First-principles data

crystal	symmetry	system	functional	remark	result	experiment
Zn4SnSiGe2N8	P1, #1	-	PET-OMat-S (machine-learned potential)	-	cell volume per atom 12.0 Å³ per atom	-
TaWCO	P3m1, #156	-	DFT-PBE	-	E_form -0.50 eV/atom	-
titanium vanadium oxide (TiVO4)	P-42_1m, #113	neutral vanadium antisite on the titanium site, 24-atom cell	DFT-PBEsol	-	density of states N(E) averaged over approximately E_F ± 0.4 eV 0.404 states/eV per atom; spin polarization near E_F 79.28 %; net μ_spin per cell 4.998 μB; maximum atom-resolved spin moment 1.073 μB	-
copper tin oxide (CuSnO2)	P4/nmm, #129	(100) face, 7.6 Å film	DFT-PBE	doubtful: it includes the strain energy of another functional's geometry	specific surface energy 0.41 J/m²	-
ordered Ge0.125Si0.875	P-43m, #215	neutral lithium at an interstitial site, 32-atom cell	DFT-PBEsol	-	computed max. energy gap near E_F 0.260 eV; computed E_LUMO − E_HOMO 0.000 eV	-
Rb2SnBrCl5	I4mm, #107	-	DFT-PBE	doubtful	orientationally averaged effective hole mass (harmonic average) 1.533 m_0	-
Zn2SeTe	R3m	(11-20) surface, 6.2 Å film	DFT (LDA)	-	specific surface energy 0.50 J/m²	-
TiO2(B)	C2/m, #12	(100) face, 11.7 Å film	HSEsol	-	CBM depth below vacuum 4.23 eV	TiO2 (phase not stated): electron affinity 4 eV
CoPt intermetallic	-	film, in (11-20) orientation,, about 8 Å thick ({110} on the underlying cubic axes), with Ir for the outermost Co	vdW-DF-cx	-	net spin moment 0.82 μ_B/atom	-
InAl2N3	P3m1	-	PBE0@PBE	-	computed minimum direct band gap 2.864 eV	-
CoNiSi4	R-3m	Al substituting for Si (10-fold site), 1 in 16	DFT-PBEsol	-	substitution energy 0.07 eV	-
zirconium oxide (ZrO2)	-	film, in (100) orientation,, about 8 Å thick, with S for the outermost O	DFT-PBEsol	-	ionization potential 6.55 eV	-
SnPtS2Se2	Pm, #6	two-dimensional structure, 1 layer	PBE+D3(BJ)	-	cleavage energy E_cl 0.47 J/m²	-
lanthanum scandium oxide (La3ScO6)	R3, #146	-	DFT-PBE	-	E_form -3.38 eV/atom	-
sodium silver chloride (Na4AgCl5)	Immm, #71	-	PBE0@PBE	-	computed max. energy gap near E_F 5.049 eV; computed E_LUMO − E_HOMO 5.049 eV	-
potassium niobium oxide (K3NbO8)	I-42m, #121	neutral vacant oxygen site (5-fold site), 24-atom cell, from the pure elements	r2SCAN+D3(BJ)	-	ΔE_f -0.06 eV	-
hafnium zirconium titanium sulfide (Hf2ZrTiS8)	P2/m, #10	two-dimensional structure, 3 layers	DFT-HSE06	-	computed minimum direct band gap 1.509 eV	-
Si5C3	Pm, #6	neutral vacant carbon site (site 2 of 3), 32-atom cell	PBEsol+D3	-	density of states N(E) averaged over approximately E_F ± 0.4 eV 0.144 states/eV per atom	-
orthorhombic Mo2C	-	-	LDA (VWN)	-	density of states N(E) averaged over approximately E_F ± 0.4 eV 0.563 states/eV per atom	-
gallium aluminum arsenide (Ga2AlAs3)	Imm2, #44	silicon incorporated on the arsenic sublattice (next to 2 Al and 2 Ga), 6.67% Si	rev-vdW-DF2	-	computed max. energy gap near E_F 0.507 eV; computed E_LUMO − E_HOMO 0.000 eV	-
L10 PtFe	-	(110) face, 7.6 Å film	SevenNet-0 (machine-learned potential)	-	specific surface energy 1.50 J/m²	-
ordered Si0.75Ge0.25	Imm2, #44	(010) face, 19.3 Å film, hydrogen-capped	HSE06@PBE	-	computed minimum direct band gap 1.201 eV	-
Al3GaSbAs3	R3m, #160	-	PET-OMAD-S (machine-learned potential)	-	Hill shear modulus 34.21 GPa; Young's modulus (Voigt–Reuss–Hill average) 86.56 GPa; Γ-point frequency of the computational cell's topmost phonon branch 362.6 cm⁻¹; mixing energy relative to Al3GaSb4 and Al3GaAs4 in the P-43m structure 21.14 meV/atom	-
ordered Cd0.5Hg0.5S	P3m1, #156	-	PBE+D3(BJ)	-	E_form -0.50 eV/atom	-